At the HSE06 level, the (100) surface of La5In3 (I4/mcm) (12.7 Å film) (remark: doubtful: it includes the strain energy of another functional's geometry) shows a surface energy σ of 0.98 J/m2.

According to r2SCAN, GeSe6Sn5 (No. 12) has a computed electronic band gap of 0.00 eV.

At the r²SCAN+SOC level, a neutral Ta vacancy (site 1 of 2) in Ta2Mo3CrC6 (P3m1) (48-atom cell) shows a DOS near E_F (about ±0.4 eV) of 0.377 states/eV per atom.

At the MACE-MPA-0 (machine-learned potential) level, N4Nb2TaV (No. 187) shows a stiffness matrix element C44 of 88.72 GPa, a Voigt-Reuss-Hill Poisson ratio ν_VRH of 0.320, an aggregate compressional wave velocity V_P of 7.457 km s⁻¹, a transverse sound velocity v_t of the polycrystalline aggregate of 3.836 km s⁻¹ and a Debye temperature (elastic) of 585.5 K.

According to PBEsol, Ba2La4O2Sb3 (No. 139) has a ΔE_f of -1.79 eV per atom.

At the LDA level, Te incorporated on the Se sublattice (TeSe) (3-fold site) in Sb8Se3 (No. 12) (1 out of 9) (remark: doubtful: it includes the strain energy of another functional's geometry) shows an energy of substitution of 0.25 eV.

According to r²SCAN-L, CuMg3Y3Zn2(10-10) (No. 189) (slab thickness = 19.2 Å) has a work function of 3.09 eV.

According to AM05, a neutral Ba vacancy in BaPt2Au3 (P6/mmm) (36-atom cell, from the pure elements) (remark: doubtful: it includes the strain energy of another functional's geometry) has a formation energy of 5.89 eV.

At the AM05 level, GaPt6Ti (No. 123) shows a DOS near E_F (about ±0.4 eV) of 0.496 states/eV per atom.

At the optPBE-vdW level, B incorporated on the C sublattice (BC) in rock salt CTh (No. 225) (1 out of 16) shows a DOS near E_F (about ±0.4 eV) of 0.529 states/eV per atom.

At the r2SCAN level, ordered Cd0.2Hg0.8S0.4Se0.6 (No. 8) shows a density of 7.194 g/cm3, an avg. NN distance r_NN of 2.607 angstrom, an a-axis lattice constant of 14.26 angstrom, a unit-cell edge length b of 4.301 angstrom, a lattice parameter c of 10.53 angstrom and a lattice parameter β (conventional cell) of 119.6 degrees.

According to DD-PBE0, As incorporated on the Si sublattice (AsSi) in Mg2O4Si (No. 164) (1 out of 6) (remark: doubtful) has a computed widest gap in the density of states around E_F of 3.572 eV. In the lab, undoped Mg2O4Si (forsterite, Pnma) shows a band gap of 8.4 eV (single crystal).